Calculated properties

At the r²SCAN+U level, ErCrF₆ (No. 225) (remark: 4f moments left out) shows a net magnetization of 0.0 Bohr magnetons per atom.
At the r²SCAN+rVV10 level, La₃MgO (No. 221) shows a net magnetization of 0.0 Bohr magnetons per atom.
At the r2SCAN meta-GGA level, Y4AsSe3 (I4/mmm) shows a formation energy from the elements of -2.0 eV/atom.
At the r²SCAN+rVV10 level, the (2-1-13) surface of MnVTe3 (R-3) shows an E_surf of 0.6 J/m^2.
According to r2SCAN meta-GGA, Ta₂CoSi₂ (No. 12) has a formation energy from the elements of -0.6 eV/atom.
At the r2SCAN meta-GGA level, the (01-11) surface of PbCu2SiS4 (P3221) (remark: may be polar) shows an E_surf of 0.4 J/m^2.
At the r2SCAN meta-GGA level, the Na₂ReO₃ (1 0 1̄) surface (No. 12) shows an E_vac − E_VBM of 3.0 eV.
At the r2SCAN meta-GGA level, the (111) surface of TiIrSn (F-43m) shows an E_surf of 1.5 J/m^2.
At the r2SCAN meta-GGA level, Ca₂GaSbN₄ (No. 31) shows an average electron effective mass of 0.23 m_e.
According to r²SCAN+rVV10, the BaLaCuTe₃ (0 0 1) surface (No. 62) has an E_surf of 0.6 J/m^2.
At the HSE06 hybrid DFT level, pyrochlore cadmium pyroantimonate shows a net magnetization of 0.0 Bohr magnetons per atom.
According to r2SCAN meta-GGA, Nb₃Mo₂Ru (No. 123) has a bulk modulus of 233 GPa.
According to r2SCAN meta-GGA, the Cr₃Pd₁₃ (1 0 2) surface (No. 139) (remark: on (102), with the saddle 0.79 eV below the gas) has an E_a(H₂S(g) dissociative adsorption, r2SCAN) of 0.00 eV.
According to r2SCAN meta-GGA, Rb₂GeTeO₆ (No. 146) has an optical dielectric constant calculated with r2SCAN of 3.11.
According to r²SCAN0, Ca₁₆LaZr₁₅O₄₈ (No. 2) has a mass density of 4.68 g cm⁻³ and a decomposition energy ΔE_d (compound minus competing phases) of 40 meV/atom.
According to r2SCAN meta-GGA, the Y₄ZrN₅ (0 0 1) surface (No. 87) (remark: on (001), N next to Y, H to N) has a final-state energy for NH₃ dissociation onto adjacent sites (r2SCAN) of -0.83 eV.